DFT results

| formula | symmetry | method | result |
|---|---|---|---|
| Ni5IrZn6 | Cmmm | r2SCAN | mean Ni Bader volume 12.0 Å3; mean Ir Bader volume 18.2 Å3; mean Zn Bader volume 10.9 Å3 |
| Sc5ZrC4 | C2/m | r2SCAN | mean Sc Bader volume 14.6 Å3; mean Zr Bader volume 11.8 Å3; mean C Bader volume 18.1 Å3 |
| ZnNi3La6 | #11 | r2SCAN | electron occupation of the 5d subshell per lanthanum atom 2.4; lanthanum 5d band centre (filled states only, Fermi level at zero) -1.53 eV; electron occupation of the 4f subshell per lanthanum atom 0.2; lanthanum 4f band centre (filled states only, Fermi level at zero) -1.41 eV; electron occupation of the 3d subshell per nickel atom 8.8; nickel 3d band centre (filled states only, Fermi level at zero) -2.11 eV |
| Cd2K2TeO6 | #12 | r2SCAN | DOS effective mass md* of the conduction band 0.40 m₀; effective density of states at the conduction band edge at room temperature 6.3e+18 cm⁻³; gap to the next-higher conduction band 3.32 eV; mh* 8.5 m₀; m*_DOS,h 14 m₀; Nv at room temperature 1.3e+21 cm⁻³ |
| AgAlSe2O6 | #33 | r2SCAN | VB1–VB2 splitting 0.00 eV |
| C8H10O4 | P-1 | r2SCAN+rVV10 shifted to the HSE06 gap | RI at 589 nm (20° from the c axis) 1.49; index of refraction at 589 nm for light polarized almost perpendicular to the ac-plane 1.69; RI at 589 nm (vibration direction 36° from a) 2.29 |
| VInTl2Br6 | #2 | r2SCAN+U+rVV10 | formation energy -0.92 eV/atom |
| ordered Na1.5Li0.5ZrO3 | #12 | r2SCAN | formation energy -2.84 eV/atom |
| CeCd2MnO6 | P21/c | r2SCAN+U | distance to the convex hull 108 meV/atom; crystal density 7.01 g/cc |
| Ti2Na2Sb2O | #139 | r2SCAN | calculated bandgap energy 0.00 eV |
| Nb2CaKO6F | #74 | r2SCAN | distance to the convex hull 13 meV/atom; cohesive energy 6.17 eV/atom; crystal density 4.29 g/cc |
| Y6RuSb2 | P-62m | r2SCAN+rVV10 | average volume per atom 27.0 Å^3/atom |